DFT results

When PdRh2Te6 (space group No. 12) is calculated with r²SCAN+rVV10, the interband ε2 at 0.5 eV is 38, the interband ε2 at 0.75 eV is 28, the interband ε2 at 1 eV is 24, the interband ε2 at 1.25 eV is 23, the interband ε2 at 1.5 eV is 27 and the interband ε2 at 2 eV is 25. We ran DFT-r2SCAN on Ca2Ag3Zn4 (space group Fmmm) and found that its g(EF) is 0.41 per eV per atom. We ran DFT-r2SCAN on Ti3V2Mn3 (space group No. 71) and found that its V–Mn nearest-neighbor distance is 2.41 Å and its Ti–Mn nearest-neighbor distance is 2.52 Å. When Mg2RuB6 (space group No. 55) is calculated with DFT-r2SCAN, the reflectivity for light of wavelength 450 nm is 40 %, the reflectivity for light of wavelength 550 nm is 38 %, the reflectivity for light of wavelength 633 nm is 37 % and the reflectivity for light of wavelength 650 nm is 38 %. We ran r²SCAN+U on K3NiPd3O8 (space group No. 12) and found that its total magnetic moment per atom is 0.00 μ_B/atom. Experimentally, FeNi3 (Pm-3m) has an ordered moment of 3 μB (for Fe, ordered alloy, approximate value, neutron scattering). Experimentally, FeNi3 (Cu3Au type, Pm-3m) has an ordered moment of 0.62 μB (for Ni, ordered, neutron diffraction). When FeNi3 (space group No. 194) is calculated with DFT-r2SCAN, the magnetic moment on the iron atom is 3.17 μ_B and the magnetic moment on the nickel atom is 0.81 μ_B. When Ba2PtUS6 (space group No. 87) is calculated with r²SCAN+rVV10, the formation energy relative to the convex hull is 67 meV/atom, the E_coh per atom is 5.12 eV atom⁻¹, the crystallographic density Dx is 6.04 g/cc and the heat of formation with spin-orbit effects included is -1.634 eV atom⁻¹. We ran DFT-r2SCAN on CrRh4 (space group No. 139) and found that its CIELAB lightness is 89, its a* (CIELAB colour) is 0.00, its b* is 4 and its C* (CIELAB color) is 4. We ran DFT-r2SCAN on Na6WO6 (space group R-3) and found that its mean atomic volume is 12.8 Å^3/atom. We ran DFT-r2SCAN on VCrP2 (space group No. 164) and found that its EFG Vzz (V) is -2.58 ×10²¹ V/m², its electric field gradient asymmetry η at the vanadium nucleus is 0.49, its abs(CQ) for V is 3.24 MHz, its highest V NQR frequency is 0.678 MHz, its EFG Vzz (Cr) is 3.46 ×10²¹ V/m² and its electric field gradient asymmetry η at the chromium nucleus is 0.93. We ran DFT-r2SCAN on YSc4Se5 (space group Immm) and found that its worst-axis resistivity scaling figure of merit ρ0 × λ is 11.9 ×10⁻¹⁶ Ω m². When Ca2Ga2Sn2O9 (space group No. 60) is calculated with DFT-r2SCAN, the me* along a is 0.35 m₀, the electron effective mass along [010] is 0.35 m₀ and the electron effective mass along c is 0.37 m₀. We ran r²SCAN+rVV10 on Ba2PtSi (space group No. 160) and found that its EFG Vzz (Si) is -0.74 ×10²¹ V/m² and its electric field gradient asymmetry η at the silicon nucleus is 0.00. We ran DFT-r2SCAN on Y2CoPd (space group No. 123) (remark: metallic, and in good metals electrons carry most of the heat) and found that its bulk/shear modulus ratio is 2.03, its longitudinal wave speed cL is 4.53 km/s, its transverse sound velocity is 2.47 km/s, its average speed of sound is 2.76 km/s, its Debye temperature TD is 300 K and its theoretical minimum κL is 0.70 W/mK. When LaMg2Al9 (space group No. 166) is calculated with DFT-r2SCAN, the worst-axis resistivity scaling figure of merit ρ0 × λ is 12.5 ×10⁻¹⁶ Ω m². We ran r²SCAN+rVV10 shifted to the HSE06 gap on C14H7N3O6 (space group No. 13) and found that its refractive index at 589 nm approximately along c* is 1.72, its n (λ = 589 nm, E at 6° to a) is 1.90 and its refractive index nb at 589 nm is 2.08. We ran r²SCAN+rVV10 shifted to the HSE06 gap on Tl2InCl3 (space group No. 63) and found that its zero-frequency electronic refractive index is 2.22, its ion-clamped dielectric constant is 4.91, its RI at 589 nm is 2.36, its Δn(λ → ∞) is 0.020, its Δn(589 nm) is 0.032 and its Abbe coefficient is 9.4. When C14H12CuN4O4 (space group No. 15) is calculated with r²SCAN+rVV10, the m*h,a is 10 m₀. When C4H8Br2CdN8 (space group No. 14) is calculated with DFT-r2SCAN, the electronic band gap at the r2SCAN level without SOC is 4.06 eV. When BaAu2 (space group No. 191) is calculated with DFT-HSE06, the calculated E_gap is 0.00 eV. When BaBiF7 (space group No. 205) is calculated with DFT-r2SCAN, the compression modulus is 51 GPa. When Ag2Rh2TiS6 (space group C2/m) is calculated with r²SCAN shifted to the HSE06 gap, the zero-frequency electronic refractive index is 3.51, the ion-clamped dielectric constant is 12.3, the RI at 589 nm is 4.38, the Δn(λ → ∞) is 0.467, the Δn(589 nm) is 1.102 and the absorption threshold for vertical transitions at α = 1 μm⁻¹ is 1.68 eV. We ran DFT-r2SCAN on Gd2Co3Ga9 (space group No. 63) and found that its Gd 5d projected DOS at the Fermi level (states/eV per Gd atom) is 0.47, its Gd 4f projected DOS at the Fermi level (states/eV per Gd atom) is 0.026, its Co 3d projected DOS at the Fermi level (states/eV per Co atom) is 0.71, its Ga 4s projected DOS at the Fermi level (states/eV per Ga atom) is 0.022 and its Ga 4p projected DOS at the Fermi level (states/eV per Ga atom) is 0.16. When AgAu2Sn8 (space group No. 12) is calculated with DFT-r2SCAN, the average Bader volume of Ag is 21.6 Å^3, the average Bader volume of Au is 25.0 Å^3 and the average Bader volume of Sn is 25.5 Å^3.